Computed values

CH$_3$OH adsorbed on Ru(0001) precovered with 1.3 cod per nm² (1.59 nm² cell, cod: 1,5-cyclooctadiene) was studied in optB88-vdW//rev-vdW-DF2 (remark: the same calculation in rev-vdW-DF2 missed its lab check on clean surfaces; the clean surface's cell may differ in width), where its change in adsorption energy from the clean surface (positive if weaker) equals 0.13 eV.